Compound & Symmetry & Case & Theory & Result \\
\hline
α-Al2O3 & R-3c & Ga on Al's site, charge 0, atom: Al with 6 O at 1.85 to 1.97 Å, 3.5 Å from the defect & r²SCAN & net Bader charge on Al in the ground state 2.52 e; Δq_Bader(Al) relative to the pristine bulk 0.00 e \\
one Al atom on suspended single-layer 1H-MoTe2 containing one Mo vacancy & - & at its adsorption site & r2SCAN+rVV10 & Al Bader charge 1.98 e; Hirshfeld-partitioned spin magnetization on Al 0.04 μB; M_tot 3 μB; shortest Al-Te distance 2.77 angstrom \\
RuTi & Pm-3m, #221 & substitutional Al impurity at the Ti site (Al_Ti) & r²SCAN & net Bader charge of aluminum 1.87 e; atomic magnetic moment of aluminum 0.0 μB; relaxation volume ΔV_rel -2.2 Å³; minimum Al-Ru distance 2.66 angstrom; minimum Al-Ti distance 3.02 angstrom \\
Nb & Im-3m, #229 & Al diffusing by the vacancy mechanism, substituting for Nb, as a complex with a vacant Nb site & r²SCAN & Bader atomic charge of aluminum in the transition-state configuration -0.09 e; magnetic moment of Al at the transition state 0.0 μB; transition-state relaxation volume -8.9 Å³; shortest Al-Nb interatomic distance at the saddle point 2.80 angstrom \\